Calculated properties

- LaNiO2(O2) (P-1): Boltzmann equation in r2SCAN+U average frequency-normalised phonon broadening at 300 K at the r2SCAN+U level 2.5 %
- SrV3O8 (C2/c), temperature: 300: Boltzmann equation in r2SCAN+U average frequency-normalised phonon broadening at 300 K at the r2SCAN+U level 3.3 %, coherence fraction κC/κL at 300 K (r2SCAN+U, BTE) 21.00 %
- CuHgMn2O6 (C2/m), temperature: 300: Boltzmann equation in r2SCAN+U average frequency-normalised phonon broadening at 300 K at the r2SCAN+U level 0.9 %, coherence fraction κC/κL at 300 K (r2SCAN+U, BTE) 1.21 %
- Cu6CrO8 (Fm-3m), temperature: 300: Boltzmann equation in r2SCAN+U average frequency-normalised phonon broadening at 300 K at the r2SCAN+U level 1.4 %
- Ni18MnO20 (I4/mmm): Boltzmann equation in r2SCAN+U average frequency-normalised phonon broadening at 300 K at the r2SCAN+U level 1.4 %
- ZnNiGe2O6 (R3), temperature: 300: Boltzmann equation in r2SCAN+U average frequency-normalised phonon broadening at 300 K at the r2SCAN+U level 1.5 %
- CaVO2 (R-3m): Boltzmann equation in r2SCAN+U average frequency-normalised phonon broadening at 300 K at the r2SCAN+U level 0.7 %
- Fe4OF6 (C2/c): Boltzmann equation in r2SCAN+U average frequency-normalised phonon broadening at 300 K at the r2SCAN+U level 9.4 %
- Cu2VO3(AsO4) (Cc), temperature: 300: Boltzmann equation in r2SCAN+U average frequency-normalised phonon broadening at 300 K at the r2SCAN+U level 6.2 %, coherence fraction κC/κL at 300 K (r2SCAN+U, BTE) 54.70 %
- CaV4O10 (P-1), temperature: 300: Boltzmann equation in r2SCAN+U average frequency-normalised phonon broadening at 300 K at the r2SCAN+U level 1.7 %, coherence fraction κC/κL at 300 K (r2SCAN+U, BTE) 10.00 %
- potassium ozonide (I4/mcm): Boltzmann equation in r2SCAN+U average frequency-normalised phonon broadening at 300 K at the r2SCAN+U level 78.5 %
- TiV2O4 (Cmmm), temperature: 300: Boltzmann equation in r2SCAN+U average frequency-normalised phonon broadening at 300 K at the r2SCAN+U level 3.4 %, coherence fraction κC/κL at 300 K (r2SCAN+U, BTE) 2.00 %